1. SnGeO4 (Pmmm), +4.5% uniaxial strain along [100]: DFT-r2SCAN frequency of the lowest Γ-point optical mode (negative values denote imaginary frequencies) 96.90 1/cm
2. Sn₂Ge₉C (P3m1): SevenNet-0 (machine-learned potential) (remark: doubtful: it relaxed to a cell whose proportions differ from the given one's by over 8%) frequency of the lowest Γ-point optical mode (negative values denote imaginary frequencies) 19.59 1/cm
3. pyrite-type magnesium peroxide: optB88-vdW frequency of the lowest Γ-point optical mode (negative values denote imaginary frequencies) 223.1 1/cm
4. Pb₂SSe (I4₁/amd): DFT-PBEsol frequency of the lowest Γ-point optical mode (negative values denote imaginary frequencies) 31.07 1/cm